When a Si dangling bond (backed by three Si, a model of the Pb1 centre) near the interface of (001) silicon with a SiO$_{2}$ overlayer (0.6 Å into the Si from interface 2, total charge 0, reaction: Si• + H2 → Si-H + H) is calculated with r²SCAN (remark: one path at one site in one model; the end is hardly a minimum; the products have a lower arrangement; the same calculation in HSE06 missed its lab check), the final-state energy on the reaction path, measured from the unreacted neutral dangling bond and isolated H$_{2}$ is 1.12 eV.